DFT results

Co3Cu2 in Cm, Au substituting for Cu (next to 10 Co and 2 Cu), 1 in 12; PBEsol; substitutional energy 0.4 eV
Cu2HfS2Se in P-1, P at the Se position, 1 in 4; HSE06 (remark: doubtful: it includes the strain energy of another functional's geometry); substitutional energy 1.6 eV
Pd-Au compound Pd5Au6 in C2/m, Pt at the Pd position (next to 6 Au and 6 Pd), 1 in 15; HSE06; substitutional energy 0.2 eV
Y-Co-Cu compound Y6CoCu5 in C2/m, Li at the Cu position (site 2 of 3), 1 in 10; PBEsol; substitutional energy 0.6 eV
wurtzite-stannite MgCu2SiSe4, Ge at the Si position, 1 in 4; LDA (remark: doubtful: it includes the strain energy of another functional's geometry); substitutional energy 0.5 eV
cesium palladium antimonide Cs2PdSb2 in C2/c, Ir at the Pd position, 1 in 6; LDA (remark: doubtful: it includes the strain energy of another functional's geometry); substitutional energy 1.7 eV
strontium zinc bismuth fluoride SrZnBiF in P4/nmm, Te at the Bi position, 1 in 8; r²SCAN+rVV10+SOC (remark: doubtful); substitutional energy -0.5 eV
Pt5SSe4Te5 in P3m1, Br at the Se position (site 4 of 4), 1 in 12; rVV10; substitutional energy -0.1 eV
ruthenium boride Ru2B3 in P63/mmc, O at the B position (6-fold site), 1 in 24; HSE06; substitutional energy 3.3 eV
lead zirconate in Imma, Ga at the Pb position, 1 in 8; HSE06 (remark: doubtful: it includes the strain energy of another functional's geometry); substitutional energy 1.6 eV
Cd6HgSeTe6 in R3m, Sb substituting for Te (site 4 of 6), 1 in 18; HSE06 (remark: doubtful: it includes the strain energy of another functional's geometry); substitutional energy 1.4 eV
Ba-Ni-Al compound BaNi2Al9 in P6/mmm, Cu at the Ni position, 1 in 4; r2SCAN; substitutional energy 1.6 eV
Ag4Al5 in P-1, Pd substituting for Ag (site 1 of 2), 1 in 16; MS-PBEl (remark: doubtful: it includes the strain energy of another functional's geometry); substitutional energy -1.5 eV
VNi14Ga in P4/mmm, Ag substituting for Ni (site 1 of 5), 1 in 28; PBEsol; substitutional energy 0.9 eV
WAl5 in P6322, Ge substituting for Al (site 1 of 3), 1 in 40; r²SCAN+SOC; substitutional energy 1.1 eV
barium aluminum oxide Ba3AlO5 in I4/mcm, Y at the Ba position (10-fold site), 1 in 24; GAM (remark: doubtful: it includes the strain energy of another functional's geometry); substitutional energy -2.1 eV